According to r2SCAN+rVV10, Sr3P2S8 [#167] has an electron effective mass in the ab plane of 2.5 m0 and an electron effective mass m_e* along the c direction of 0.65 m0.
At the r2SCAN+rVV10 level, CdSb [#61] shows an electron effective mass m_e* along the c direction of 0.15 m0, an effective mass of electrons along the crystallographic b axis of 0.16 m0 and an effective mass of electrons along the crystallographic a axis of 0.18 m0. In experiments on it, the electron mass is 0.15 m_e.
According to r2SCAN+rVV10, K2NbCl4F2 [#12] has an effective mass of electrons along the crystallographic b axis of 6.8 m0 and an effective mass of electrons along the crystallographic a axis of 9.9 m0.
According to r2SCAN, K3Cu3Th2S7 [#63] has an effective mass of electrons along the crystallographic a axis of 0.74 m0, an effective mass of electrons along the crystallographic b axis of 1.2 m0 and an electron effective mass m_e* along the c direction of 20 m0.
According to r2SCAN+rVV10, RbAgPu2Cl8 [#10] has an effective mass of electrons along the crystallographic b axis of 32 m0 and an effective mass of electrons along the crystallographic a axis of 36 m0.
According to r2SCAN, RbCuF3 [#127] has an electron effective mass in the ab plane of 9.4 m0 and an electron effective mass m_e* along the c direction of 1.5 m0.
At the r2SCAN level, Na4OsN3 [#9] shows an effective mass of electrons along the crystallographic a axis of 5.6 m0 and an effective mass of electrons along the crystallographic b axis of 17 m0.
At the r2SCAN level, K4Al2Nb11O20F [#139] shows an electron effective mass in the ab plane of 4.3 m0 and an electron effective mass m_e* along the c direction of 3.7 m0.
At the r2SCAN level, SrIn2(P2O7)2 [#15] shows an electron effective mass at 9° from the normal to the ab plane of 0.49 m0, an electron effective mass along a direction 9° from [100] of 0.56 m0 and an effective mass of electrons along the crystallographic b axis of 0.58 m0.
According to r2SCAN+U+rVV10, CsPmMnBr6 [P312] has an electron effective mass in the ab plane of 0.99 m0 and an electron effective mass m_e* along the c direction of 3.5 m0.
According to r2SCAN, K3GaH6 [#36] has an effective mass of electrons along the crystallographic a axis of 0.71 m0, an effective mass of electrons along the crystallographic b axis of 0.74 m0 and an electron effective mass m_e* along the c direction of 3.3 m0.
At the r2SCAN+U level, Na3Cr(CO3)(PO4) [#11] shows an effective mass of electrons along the crystallographic b axis of 6.6 m0 and an electron effective mass m_e* along the c direction of 11 m0.
At the r2SCAN+rVV10 level, KLi2AsBr6 [R-3] shows an electron effective mass in the ab plane of 3.1 m0 and an electron effective mass m_e* along the c direction of 5.8 m0.
At the r2SCAN level, PbFCl-type LaSF shows an electron effective mass in the ab plane of 0.39 m0 and an electron effective mass m_e* along the c direction of 1.1 m0.
At the r2SCAN level, Ba2Al2O5 [#74] shows an effective mass of electrons along the crystallographic b axis of 0.42 m0, an electron effective mass m_e* along the c direction of 0.52 m0 and an effective mass of electrons along the crystallographic a axis of 0.59 m0.
At the r2SCAN level, TaSbO4 [#33] shows an effective mass of electrons along the crystallographic a axis of 0.89 m0, an effective mass of electrons along the crystallographic b axis of 1.5 m0 and an electron effective mass m_e* along the c direction of 3.4 m0.
At the r2SCAN+U level, Tl3Fe2PaO6 [#164] shows an electron effective mass in the ab plane of 1.2 m0 and an electron effective mass m_e* along the c direction of 1.0 m0.
At the r2SCAN+rVV10 level, C6H5Cl3KNO5Ru [#2] shows an electron effective mass along a direction 15° from [100] of 44 m0.
At the r2SCAN+rVV10 level, In4SnSe8 [R3m] shows an electron effective mass in the ab plane of 0.083 m0 and an electron effective mass m_e* along the c direction of 0.10 m0.
At the r2SCAN+U level, NiPt3O6 [#65] shows an electron effective mass m_e* along the c direction of 0.81 m0, an effective mass of electrons along the crystallographic b axis of 1.0 m0 and an effective mass of electrons along the crystallographic a axis of 1.9 m0.
At the r2SCAN+rVV10 level, BaCa2SbP [#99] shows an electron effective mass in the ab plane of 0.40 m0 and an electron effective mass m_e* along the c direction of 1.5 m0.
According to r2SCAN+rVV10, C18H30Br2N6O8 [#2] has an effective electron mass at 6° to the [10−1] direction of 1.3 m0, a m_e* at 11° from b of 6.1 m0 and an electron mass in a direction 22° away from the perpendicular to the b–c plane of 28 m0.
At the r2SCAN level, Ca3ZnO4 [P4/mmm] shows an electron effective mass in the ab plane of 0.44 m0 and an electron effective mass m_e* along the c direction of 0.40 m0.
According to r2SCAN, RbLu(SO4)2 [P2/c] has an electron effective mass at 13° from the normal to the ab plane of 0.53 m0 and an effective electron mass m*_e (⊥ to that direction) of 0.51 m0.
At the r2SCAN+rVV10 level, Cs4GeBr6 [#167] shows an electron effective mass in the ab plane of 1.4 m0 and an electron effective mass m_e* along the c direction of 2.4 m0.
According to r2SCAN, KSb(NO3)F3 [Pbca] has an electron effective mass m_e* along the c direction of 3.7 m0 and an effective mass of electrons along the crystallographic a axis of 7.0 m0.
According to r2SCAN+rVV10, C30H28O4S4 [#2] has a m_e* at 17° from b of 2.7 m0, an electron effective mass along a direction 2° from [100] of 5.0 m0 and a conduction-band effective mass normal to the (001) plane of 19 m0.
According to r2SCAN, CaB2C2 [#140] has an electron effective mass in the ab plane of 0.59 m0 and an electron effective mass m_e* along the c direction of 0.61 m0.
According to r2SCAN+rVV10, K2Se5S4 [#1] has an electron mass in a direction 6° away from the perpendicular to the b–c plane of 0.82 m0, an effective electron mass at 6° to the [011] direction of 1.9 m0 and an effective electron mass at 19° to the [01−1] direction of 3.8 m0.
According to r2SCAN+rVV10, RbAgZrSeS2 [#11] has an effective mass of electrons along the crystallographic b axis of 0.43 m0, an electron mass in a direction 4° away from the perpendicular to the b–c plane of 1.5 m0 and an electron effective mass in a direction tilted 4 degrees from the c axis of 4.1 m0.
According to r2SCAN, CuSeO4·H2O [#2] has an effective mass of electrons along the crystallographic a axis of 30 m0.
At the r2SCAN+rVV10 level, CsRbGeCl4 [#107] shows an electron effective mass in the ab plane of 0.23 m0 and an electron effective mass m_e* along the c direction of 9.5 m0.